[transition-state theory on r²SCAN+rVV10 (no better than guessing on published processes)] clean Co(0001) surface versus an a-SiO2 surface with 4.1 OH groups per nm², initial uptake of MoOCl4 with no inhibitor, 10 Pa precursor partial pressure (remark: this method missed its lab check on sticking probabilities; first steps on ideal surfaces, not a film's selectivity; one patch of a glass that a learned potential made; the slab has a lower form; this approach missed its lab check on selectivity; uptake on Co(0001) may be too high): log10 of the uptake rate ratio of Co(0001) to SiO2 at 250 °C = 1.2, log10 of the uptake rate ratio of Co(0001) to SiO2 at 400 °C = 1.8, log10 of the uptake rate ratio of Co(0001) to SiO2 at 550 °C = 2.3